First-principles data

Q: What does r²SCAN on PBEsol geometries give for site-exchange disorder in cobalt aluminide [#221] (Bragg–Williams order parameter 0.75, with 1 for perfect order and 0 for complete disorder, initialized ferromagnetically) (remark: from only two cells; this functional tends to overestimate metals' moments)?
A: The mean size of an atom's magnetic moment is 0.45 μB and the largest size of an atom's magnetic moment is 2.13 μB.

Task: estimate the PBEsol result for a random distribution of Ti on the Al sublattice of titanium trialuminide [#139] (D022 structure, 6.2 per 100 lattice sites (8% of the Al sites), ferromagnetic starting moments) (remark: relaxed without spin).
Answer: mean size of an atom's magnetic moment 0.00 μB and largest size of an atom's magnetic moment 0.02 μB